We ran r2SCAN+rVV10 on free-standing monolayer 1T-PtSe2 with one Pt vacancy and one adsorbed Cu atom (adatom binding site reached from the lower side) and found that its Bader charge of Cu is 0.37 e, its local magnetic moment on the Cu atom from Hirshfeld partitioning is 0.07 μ_B, its N↑ − N↓ is 1 μ_B, its minimum Cu–Se distance is 2.36 Å and its minimum Cu–Pt distance is 2.47 Å.

We ran B3LYP-D4/C-PCM on the first intermediate in the aqueous oxidation of the Ge-Si bond of Ge(SiH3)F2-SiH3 (a cluster model of SiGe) by peracetic acid (3 further explicit waters, etchant at 1 mol/L, multistep oxidation; at this point: with the bond whole) and found that its internuclear distance of the scissile Ge–Si bond to the leaving group is 2.949 Å.

When Ca-substituted perovskite SrTiO3 (4 Ca on Sr sites per 8 formula units) (one quasi-random cell, (001) film clamped to the lattice of SrRuO3, space group Pm) is calculated with r2SCAN+rVV10 (remark: not checked against measurements; the perovskite cell's tilts and polarity may come from its cation order; for one orientation of the dopants), the elastic strain energy relative to the stress-free state is 9.5 meV per formula unit.

When amorphous W4N (without spin, neighbours within 0.45 Å of the summed covalent radii) is calculated with r2SCAN (remark: a learned potential made the glass), the mean N-W coordination number (W around central N) is 5.28, the mean W-N coordination number (N around central W) is 1.32 and the mean number of like neighbours per W atom is 12.25.

We ran ωB97M-V/SMD//B3LYP-D4 on the Si-O bond-breaking step in wet etching of borosilicate glass (cluster model Si(OH)3-OB(OH)3⁻) by aqueous OH⁻ (3 additional explicit waters, etchant concentration 1 mol/L, associative mechanism, alternative to the lowest-energy path located) (remark: this method missed its lab check; continuum solvation is poor at so high a charge) and found that its Δ‡G at 25 °C (greatest increase from the reactants or any preceding local minimum) is 67.0 kJ/mol.

When the reaction Al(NMe2)* + 2 F* → Al vacancy + AlF2(NMe2)(g) at a top Al atom (originally bonded to 5 F) on α-AlF3(11-20) (1.39 nm² cell) is calculated with HSE06-D3(BJ)//r2SCAN+rVV10 (remark: not checked against measurements), the etch product desorption energy is 4.10 eV.

When the reaction SiCl2F* → SiCl2* + F* on Si-terminated TaSi2(10-12) is calculated with harmonic transition-state theory on optB88-vdW//rev-vdW-DF2 (remark: the same calculation in rev-vdW-DF2 missed its lab check on barriers; the saddle has no imaginary mode on a rigid slab), the log10(k_1/s⁻¹), forward step, T = 200 °C is 9.5, the log10(k_1/s⁻¹), forward step, T = 300 °C is 10.0 and the log10(k_1/s⁻¹), forward step, T = 400 °C is 10.4.

We ran r2SCAN+rVV10 on W adatom on a free-standing InSe monolayer containing a single top-layer Se vacancy (transition state for permeation through the layer) (remark: the highest hop lies on one face, not in the crossing) and found that its N↑ − N↓ is 2 μ_B and its minimum W–In distance is 2.71 Å.

When an interstitial O2 molecule in amorphous In-Ga-Zn oxide (In:Ga:Zn = 1:3:2) (at a site beside a void where it rests at charge 0 as a triplet O2 molecule, with O bonded to no metal, and O bonded to no metal, Fermi level at the conduction band minimum, against O2 gas) is calculated with r2SCAN (remark: a learned potential made the glass; not checked against measurements, and a related check on crystals missed; without dispersion; one site in one model), the defect formation energy, q = 0 is 0.40 eV, the defect formation energy, q = -1 is 0.27 eV and the defect formation energy, q = -2 is -0.10 eV.

When an O vacancy near the interface of amorphous SiO2 on amorphous InGaZnO4 (model 2) (1.8 Å into the amorphous SiO2 from interface 1, total charge 0, reaction: among the atoms of Si-Si + H2S, a step that breaks In-O, In-O, In-O, Zn-O, O-H, Si-S and S-H and forms Ga-O, In-O, In-O, In-O, In-O, In-S, Zn-S, Zn-O, O-H, Si-S and Si-H) is calculated with r2SCAN (remark: one path at one site in one model; may include a change elsewhere in the stack; not checked against measurements), the formation energy of the final state from the neutral site and gas-phase H2S is -3.32 eV.

We ran rev-vdW-DF2 on Ti(CH2) adsorbed at the Al-terminated γ-TiAl(110) surface and found that its Bader net charge Q_ads is -0.66 e, its adsorption-induced work function shift Δφ for a surface area of 1.37 nm² per adsorbate is -0.25 eV and its highest harmonic vibrational frequency of the adsorbate is 3027 1/cm.

When cyclo[CH(SiI)CHCHCHCH]* → C5H5* + SiI* on the Si-terminated IrSi(011) surface (b < a < c) is calculated with harmonic transition-state theory on r2SCAN+rVV10//rev-vdW-DF2 (remark: the same calculation in rev-vdW-DF2 missed its lab check on barriers; no saddle, as the path falls straight to the products; further bonds break past the saddle), the log10(k_1/s⁻¹), forward step, T = 200 °C is 7.8, the log10(k_1/s⁻¹), forward step, T = 300 °C is 9.1 and the log10(k_1/s⁻¹), forward step, T = 400 °C is 9.8.

When the gas-phase dissociation SnCl3(NHMe)⁺ → SnCl3 + NHMe⁺ (rearranged) is calculated with ωB97M-V//ωB97X-D3(BJ) (remark: not checked against measurements; the ion is at best metastable), the energy of dissociation at 0 K is -0.17 eV.

When the elementary step Al(CH2CHCH2)I2* → AlI2* + CH2CHCH2* on IrAl(110) with mixed Al/Ir termination is calculated with rev-vdW-DF2 (remark: this method missed its lab check), the activation barrier relative to the adsorbed reactant is 1.00 eV and the transition-state energy relative to the gas-phase reactant is -2.72 eV.

When monoclinic Hf0.5Zr0.5O2, space group P21/c, with Al on 6.25% and Ta on 6.25% of cation sites (in-plane cell vectors of the polar phase's (001) plane scaled by +2% biaxial strain, own orientation of lowest energy, one special quasi-random Hf14Zr14Al2Ta2O64 cell) is calculated with HSE06 on r2SCAN+rVV10 geometries (remark: not checked against measurements), the calculated band-gap energy (counting any defect levels) is 5.20 eV.

We ran r2SCAN on a Ga atom (neighbours O at 1.85, 1.88, 1.91, 1.95 and 2.03 Å; nearest metal Ga at 2.85 Å; 5.25 Å from the defect) at an O vacancy holding one H (charge 0; as H on metal; the missing O was bonded to 3 Ga; nearest metals Ga at 1.8 Å, Ga at 2.2 Å, Ga at 2.2 Å, Ga at 3.0 Å and Ga at 3.2 Å) in amorphous Ga2O3 (remark: a learned potential made the glass; this form is never the stable one in HSE06) and found that its l = 0 component of the spin population in the atom's PAW augmentation sphere is 0.003 electrons, its p-electron spin moment of the atom within its PAW sphere is 0.002 electrons and its local d spin magnetization in the PAW sphere is 0.001 electrons.

When perovskite SrTiO3 with 4 Ba for Sr in 8 formula units (one quasi-random cell, (001) film at 0% biaxial strain, space group Cc, pseudocubic axes a ≤ b, single domain at 0 K and fixed strain) is calculated with r2SCAN+rVV10 with PBEsol's Born charges and ε∞ (remark: this method missed its lab check; for one orientation of the dopants; seems to include a switch that may be irreversible; the cell is polar, so this may be a frozen ferroelectric's response; omits the quantum motion that keeps real SrTiO3 non-polar), the large-signal out-of-plane permittivity over ±1 MV/cm is 273, the out-of-plane induced polarization at 1 MV/cm (stiffer sense) is 6.38 μC cm⁻² and the out-of-plane energy storage density at 1 MV/cm (stiffer polarity) is 2.83 J/cm³.

When gaseous TaF4(SMe2) (name: (dimethyl sulfide)tetrafluorotantalum) is calculated with ωB97M-V//ωB97X-D3(BJ) (remark: not checked against measurements), the adiabatic ionization energy (AIE) is 6.42 eV.

When Na diffusing by the vacancy mechanism in tungsten [Im-3m, cubic] (substitutional on the W site, paired with V_W) is calculated with PBEsol on r2SCAN geometries (remark: not checked against measurements), the migration barrier in all three dimensions is 1.74 eV, the highest saddle-point energy for solute jumps, relative to the most stable solute–vacancy pair is 0.41 eV and the solute–vacancy binding enthalpy at 0 K (positive when the pair is bound) is 0.27 eV.

When a C atom (bonded to 3 H and C) of intact adsorbed BuSH on amorphous HfO2 with a surface OH density of 6.7 nm⁻² (adsorbed at a surface density of 0.84 × 10¹⁴ per cm²) is calculated with r2SCAN ΔSCF on r2SCAN+rVV10 geometries (remark: not checked against measurements; one small patch, and a learned potential made the glass), the core-level C 1s binding-energy shift (relative to C bonded to 3 H and C in gaseous BuSH) is -0.99 eV, the initial-state part of the C 1s shift (relative to C bonded to 3 H and C in gaseous BuSH) is -0.05 eV and the final-state (screening) part of the C 1s shift (relative to C bonded to 3 H and C in gaseous BuSH) is -0.94 eV.

We ran transition-state theory on r2SCAN+rVV10 on the reaction Ru(PhEt)(Et-chd) → Ru(PhEt)* + Et-chd* (Ru(PhEt)(Et-chd) = (1-ethyl-1,4-cyclohexadiene)(ethylbenzene)ruthenium) at a full inhibitor layer of 3-hexyne (bound by hexyne → C6H9* + ½ H2; 2.8 per nm²), less one molecule per cell, on pristine (100) surface of TiN (1.78 nm² supercell, gas pressure 10 Pa) (remark: not checked against measurements; a spectator ligand has slipped on or left its metal; from a constrained structure, not a true saddle; with estimated vibrations) and found that its Arrhenius E_a of the reaction from the adsorbed state at 250 °C is 2.20 eV, its base-10 logarithm of the Arrhenius A factor for reaction from the adsorbed precursor state in s⁻¹ at 250 °C is 13.9, its common logarithm of the forward reaction rate coefficient (per second, from the adsorbed state) at 250 °C is -7.3, its log k_b (base 10, backward reaction, s⁻¹) at 250 °C is -12.4 and its log10 of the reaction probability at 250 °C is -17.4.

We ran ωB97X-D3(BJ) on gaseous MnI(CO)⁻ (quartet, anion of: carbonyliodomanganese) and found that its Mn partial atomic charge (Hirshfeld) is 0.01 e, its I partial atomic charge (Hirshfeld) is -0.45 e, its Hirshfeld fragment charge of CO is -0.55 e, its unpaired spin population on manganese from Hirshfeld analysis is 3.65, its unpaired spin population on iodine from Hirshfeld analysis is 0.07 and its spin population (Hirshfeld) of coordinated CO is -0.72.

When Bi on Y's site in cubic Y2O3 [Ia-3] (on the 8a site with 6 O neighbours at a mean 2.28 Å, with the pure elements as reservoirs) is calculated with rev-vdW-DF2 with HSE06 band edges (remark: not checked against measurements), the defect formation enthalpy with the Fermi energy at midgap is 6.28 eV and the most stable charge state with the Fermi level at midgap is 0.00 e.

We ran optB88-vdW//rev-vdW-DF2 on the reaction cyclo[CCHCHCHCHCH]* → CHCHCHCHCHC* on Si-terminated C49-TiSi2(021) (axes a < c < b) (remark: not checked against measurements) and found that its ΔE_rxn (species adsorbed separately) is 0.48 eV.